First-principles data

Crystal, Symmetry, System, Method, Remark, E_surf [J/m2]
Ag8Mg15HgGa8Te32, I-4, (100) surface, r²SCAN, -, 0.83
Ho3TlC(310), "Pm-3m, cubic", -, r2SCAN+rVV10, -, 1.74
Pd3CuGa, Cmcm, (001) surface, r²SCAN, -, 1.54
Ag2GeO3(001), "P2_12_12_1, orthorhombic", -, r²SCAN, -, 0.75
Y2Zr3Ge4(101), "Pnma, orthorhombic", -, LDA, -, 1.69
LiAlCl4(110), "P-42c, tetragonal", -, r²SCAN, -, 0.15
Fe2Co3Ge, P-3m1, (0001) surface, r²SCAN, -, 2.20
Na2PbIn2O6(001), "C2/m, monoclinic", -, r²SCAN, -, 0.56
ZnSb2F8(001), "C2/m, monoclinic", -, r2SCAN+rVV10, -, 0.20
microcline (KAlSi3O8), -, (100) slab, r²SCAN, -, 1.09
K2CuCl5(010), "Pnma, orthorhombic", -, r2SCAN+rVV10, may be polar, 0.26
Zr3SiO, Cmcm, (132) surface, r2SCAN+rVV10, -, 2.13
Li2SnTeO6, Pnn2, (112) surface, r²SCAN, may be polar, 1.34
Cs3SnTe3(010), "C2/c, monoclinic", -, r2SCAN+rVV10, -, 0.26
Fe3Ni4Ga(114), "I4/mmm, tetragonal", -, r²SCAN, -, 1.98
RbYS4(110), "P4/nbm, tetragonal", -, r2SCAN+rVV10, may be polar, 0.94